DFT results

Ta₄PtP(001) in P4/mcc was studied in DFT (r2SCAN), where its work function equals 4.38 eV.
Within r²SCAN+D4, α-zirconium(0001) is found to have a work function of 4.25 eV. When Zr (P63/mmc) is measured, the work function is 4.2 eV.